{"formula": "AuCu2Zn", "sg": "I-4m2", "xc": "r2SCAN+rVV10", "cell volume per atom [Å3/atom]": 13.3}
{"formula": "Zr3Ta2C5", "sg": "C2/m", "case": "(100) facet, film thickness 4.7 Å", "xc": "r2SCAN+SOC", "DOS within ~0.2 eV of E_F [states/eV per atom]": 0.895}
{"formula": "TaMo", "sg": "I4/mmm", "xc": "HSE12s", "DOS within ~0.4 eV of E_F [states/eV per atom]": 0.558}
{"formula": "Ba2PdPH", "sg": "P2_1/m", "xc": "DFT (LDA)", "calculated energy band gap [eV]": 0.22}
{"formula": "BaGaGeH", "sg": "P3m1", "case": "(11-20) facet, film thickness 8.6 Å", "xc": "HISS+SOC", "calculated energy band gap [eV]": 1.09}
{"formula": "ThTlTe2Br", "sg": "P2_1/m", "case": "(010) facet, film thickness 8.9 Å", "xc": "DFT-r2SCAN", "E_vac − E_VBM [eV]": 5.51}
{"formula": "Ga2S2Te", "sg": "I41md", "case": "Hf substituting for Ga, 1 in 16", "xc": "r2SCAN+D3(BJ)-ATM", "remark": "doubtful: it includes the strain energy of another functional's geometry", "substitution energy [eV]": 0.10}
{"formula": "TaPt2", "sg": "Immm", "case": "(001) facet, film thickness 12.7 Å", "xc": "r2SCAN+SOC", "E_vac − E_F [eV]": 5.26}
{"formula": "Y2Ir4GeSi3", "sg": "P-4m2", "case": "neutral Ir vacancy (site 2 of 3), 30-atom cell, from the pure elements", "xc": "PET-MAD-S 1.6 (machine-learned potential)", "ΔE_f [eV]": 2.52}
{"formula": "Cd2Zn3S4Se", "sg": "I-4m2", "case": "(100) facet, film thickness 3.9 Å", "xc": "AM05", "EA [eV]": 3.05}
{"formula": "Ag3Te", "sg": "P63/mmc", "case": "(0001) surface, 4.7 Å film", "xc": "DFT (LDA)", "DOS within ~0.2 eV of E_F [states/eV per atom]": 0.421}
{"formula": "HfSn2S4Se2", "sg": "C2/m", "xc": "r2SCAN+rVV10", "remark": "doubtful: it includes the strain energy of another functional's geometry", "enthalpy of formation [eV per atom]": -0.89}
{"formula": "MgSc5Se6", "sg": "C2/m", "case": "(010) facet, film thickness 17.2 Å", "xc": "r2SCAN+D3(BJ)-ATM", "E_vac − E_F [eV]": 3.02}
{"formula": "MgSn4ZnO6", "case": "neutral zinc on the tin site (Zn(Sn)) (site 2 of 4) in a sheet, 36-atom simulation cell", "xc": "DFT-r2SCAN", "remark": "doubtful", "EA [eV]": 2.64}
{"formula": "Bi3Sb3Se2Te7", "sg": "P3m1", "xc": "r2SCAN+D3(BJ)", "a-axis length [Å]": 4.283, "c [Å]": 30.70}
{"formula": "Y2PtTe", "sg": "R3m", "case": "(11-20) facet, film thickness 12.4 Å", "xc": "DFT-r2SCAN", "DOS within ~0.2 eV of E_F [states/eV per atom]": 0.335}
{"formula": "wolframite-type ScNbO4", "sg": "P2/c", "case": "Te substituting for Nb, 1 in 4", "xc": "TASK", "total spin magnetic moment of the cell [μ_B]": 1.001, "maximum local spin moment [μ_B]": 0.216}
{"formula": "Al2Te5", "sg": "I4/m", "xc": "mTASK", "hole effective mass (harmonic mean over directions) [mₑ]": 0.534}
{"formula": "Y4CuSn8", "sg": "Pmm2", "case": "yttrium-site hafnium (Hf(Y)) (site 3 of 4), site fraction 1/8", "xc": "DFT-HSE06", "substitution energy [eV]": 1.34}
{"formula": "YMn2PN", "sg": "Cmcm", "case": "yttrium-site lutetium (Lu(Y)), site fraction 1/6", "xc": "DFT-HSE06", "DOS within ~0.4 eV of E_F [states/eV per atom]": 0.330, "spin polarization near E_F [%]": 5.93, "total spin magnetic moment of the cell [μ_B]": 32.56, "maximum local spin moment [μ_B]": 2.523}
{"formula": "Hf2TiTe6", "sg": "R-3", "case": "nanosheet, layer number N = 1", "xc": "rMS-RPBEl", "remark": "doubtful", "E_vac − E_F [eV]": 4.66}
{"formula": "VNi2Te3", "sg": "P2_1/m", "xc": "HSE03", "DOS within ~0.4 eV of E_F [states/eV per atom]": 0.422}
{"formula": "Pb2GeBr6", "sg": "P-31m", "case": "sheet, 2 layers", "xc": "DFT (LDA)", "hole effective mass (harmonic mean over directions) [mₑ]": 2.619}
{"formula": "ScPd2In2", "sg": "P-3m1", "case": "neutral scandium on the indium site (Sc(In)), relative to the pure elements, supercell of 30 atoms", "xc": "DFT-PBEsol", "ΔE_f [eV]": -0.18}